Calculations on Ge on Si's site next to interstitial H in alpha-quartz SiO2 in P3221 (charge 0, spin 1/2, about C1 symmetry, nucleus: O with 1 Si at 1.60 Å and 1 Ge at 1.74 Å, 1.74 Å from the atom with the most spin) with r²SCAN on HSE06 geometries (remark: this charge is never the stable one; in a test radical the isotropic part was over 25% off the all-electron value) yield a ¹⁷O isotropic hyperfine coupling constant of -89.2 MHz and an electron–nuclear dipolar coupling constant T for ¹⁷O (A∥ = A_iso + 2T) of -16.0 MHz.